Q: What does DFT-r2SCAN give for AgGaGeO4 (I-4) (at 300 K)?
A: The upper cut-off frequency enclosing 50% of the integrated spectral thermal conductivity κ(ω) is 37 cm⁻¹ and the upper cut-off frequency enclosing 90% of the integrated spectral thermal conductivity κ(ω) is 150 cm⁻¹.